{"formula": "GaIn2P3", "sg": "P3m1, #156", "case": "+0.75% uniaxial strain parallel to [0001]", "xc": "DFT (LDA)", "computed minimum direct band gap [eV]": 0.500}